{"compound": "SbBP2", "space_group": "R3m", "system": "at p = 4.5 GPa", "method": "TPSS", "calculated Eg [eV]": 0.00}
{"compound": "Ba3Mn2O8", "space_group": "R-3m", "method": "GGA-PBEsol", "calculated Eg [eV]": 0.97}
{"compound": "GaAlN2", "space_group": "P3m1", "method": "HSE06@PBE", "calculated Eg [eV]": 3.88}
{"compound": "Pb5C4Ge", "space_group": "R3m", "system": "at p = 1 GPa", "method": "GGA-PBEsol", "calculated Eg [eV]": 0.00}
{"compound": "ordered Sr3Si0.5Ge0.5O", "space_group": "Pmma", "system": "(001) in-plane biaxial strain of +2.4%", "method": "HSE03", "calculated Eg [eV]": 0.55}
{"compound": "ordered Ge0.25Si0.75O2", "space_group": "Cmmm", "method": "GW (G0W0@PBE)", "calculated Eg [eV]": 6.63}
{"compound": "dolomite-type SrB2SnO6", "space_group": "R-3", "method": "GW (G0W0@PBE)", "calculated Eg [eV]": 6.29}
{"compound": "ordered SrZr0.5Ti0.5O3", "space_group": "Fm-3m", "method": "revTPSS", "calculated Eg [eV]": 2.63}
{"compound": "In2AlBN4", "space_group": "Cm", "method": "PBE+D3(BJ)", "calculated Eg [eV]": 0.67}
{"compound": "Ti2GeO2", "system": "atomically thin sheet", "method": "GGA-PBEsol", "calculated Eg [eV]": 0.00}
{"compound": "CGeSi", "space_group": "P3m1", "method": "RPBE", "calculated Eg [eV]": 0.00}
{"compound": "hexagonal BaCl2", "system": "-0.5% uniaxial deformation along [11-20]", "method": "LAK", "calculated Eg [eV]": 5.16}
{"compound": "W3O5Se4", "space_group": "Amm2", "method": "rSCAN", "calculated Eg [eV]": 0.00}
{"compound": "Ag5As", "space_group": "R32", "system": "(0001) in-plane biaxial strain of +1.6%", "method": "GGA-PBEsol", "calculated Eg [eV]": 0.00}
{"compound": "ordered Cd0.5Hg2.5Sb2", "space_group": "P-42m", "method": "revTPSS", "calculated Eg [eV]": 0.00}
{"compound": "ordered Sn0.5Ge0.5S0.5Se1.5", "space_group": "P3m1", "system": "-1% uniaxial deformation along [1-100]", "method": "HSE", "calculated Eg [eV]": 0.55}